Simulation summary

alpha-Al2O3 (R-3c), Ca on Al's site next to Ge on Al's site, charge +2, spin 1, about C1 symmetry, nucleus: Al with 6 O at 1.80 to 2.15 Å, 5.86 Å from the atom with the most spin by PBEsol on HSE06 geometries => quadrupole coupling eQVzz/h of ²⁷Al -7.12 MHz, net spin on the atom (in its Voronoi cell) -0.002 electrons
wurtzite aluminium nitride (P63mc), Li incorporated on the Al sublattice, charge -1, spin 1/2, about C3v symmetry, nucleus: Al with 4 N at 1.85 to 1.91 Å, 4.92 Å from the atom with the most spin, mean of 3 alike by r²SCAN on HSE06 geometries => quadrupole coupling eQVzz/h of ²⁷Al -3.86 MHz, net spin on the atom (in its Voronoi cell) 0.003 electrons